Simulation summary

Crystal & Symmetry & System & Method & Substitution energy [eV] \\
\hline
MgBeZn4Se6 & P3m1 & Sb substituting for Zn (site 1 of 4), 1 in 12 & PBEsol & 3.05 \\